Simulation summary

1. Ir₂ZnAl [Fm3̄m]: r2SCAN lattice parameter a 5.991 Å, density 14.72 g/cm^3, mean NN distance 2.594 Å
2. TiV2Mo [F-43m]: r2SCAN lattice parameter a 6.153 Å, density 7.007 g/cm^3, mean NN distance 2.664 Å
3. NaAlAsH [P6₃mc]: r2SCAN lattice parameter a 3.985 Å, cell parameter along the c axis 10.81 Å, density 2.812 g/cm^3, mean NN distance 2.053 Å, shortest center-to-vertex distance in the Al coordination polyhedron 1.657 Å, distance from Al to its farthest first-shell neighbor 1.657 Å
4. hexagonal ZnS, uniaxial strain ∥ [11̄00]: -3%: r2SCAN lattice parameter a 3.732 Å, cell parameter along the c axis 6.271 Å, density 4.189 g/cm^3, mean NN distance 2.316 Å, shortest center-to-vertex distance in the S coordination polyhedron 2.316 Å, distance from S to its farthest first-shell neighbor 2.330 Å [expt.: unstrained ZnS (wurtzite 2H, P63mc): density = 4.089 g/cm³ (X-ray density); unstrained ZnS (wurtzite, P63mc): a = 3.811, c = 6.234 Å (from (10-10) surface unit mesh, LEED intensity analysis)]